Q: What does BEEF-vdW give for MnLiAgAsTe4 (space group I-4)?
A: The net magnetic moment μ is 0.5 Bohr magnetons per atom.

Q: What does MACE-MPA-0 (machine-learned potential) give for CoIr2W (space group Amm2)?
A: The incompressibility is 360 GPa.

Task: estimate the OFR2 result for CaBa2Se3 (space group P-3m1).
Answer: formation energy per atom -2.2 eV per atom

Q: What does r²SCAN give for Au6Sn2Bi3Sb (space group Amm2) (+0.8% uniaxial strain along [001])?
A: The average volume per atom is 25 Å3/atom.

Task: estimate the PET-OMat-S (machine-learned potential) result for AlRu6Si (space group P4/mmm) (remark: without LO-TO splitting).
Answer: top zone-centre optical mode 294 cm⁻¹

Task: estimate the HSE06 result for CuYS2 (space group C2/m).
Answer: computed direct band gap 2.551 eV, polycrystalline shear modulus in the Voigt-Reuss-Hill approximation 32.53 GPa, aggregate Young's modulus Y (VRH) 83.63 GPa, Poisson's ratio (Hill) 0.285, longitudinal sound velocity v_l (polycrystalline) 5.007 km/s and S-wave velocity of the polycrystalline material 2.744 km/s

Task: estimate the rMS-RPBEl result for Bi2SO5 (space group P1) (remark: doubtful: it includes the strain energy of another functional's geometry).
Answer: formation energy per atom -1.0 eV per atom

Task: estimate the r²SCAN result for C7H5I2NO2 (space group P-1).
Answer: reciprocal of the direction-averaged inverse hole effective mass 2.075 mₑ

Task: estimate the HSE06+D3(BJ) result for C26H8I2F14N2O4 (space group P-1).
Answer: lowest q = 0 optical phonon frequency ν_opt (minus sign if imaginary) 26.62 cm⁻¹

Q: What does EAM (force field) give for MoTa7 (space group I4/mmm)?
A: The lowest q = 0 optical phonon frequency ν_opt (minus sign if imaginary) is 96.05 cm⁻¹.

Task: estimate the r²SCAN result for LaAsS (space group Pnma) (remark: doubtful: it includes the strain energy of another functional's geometry).
Answer: formation energy per atom -1.9 eV per atom

Task: estimate the r²SCAN result for BiZn2CdSb (space group P-3m1) ((0001) plane strained biaxially by -1.5%).
Answer: computed E_g 0.0 eV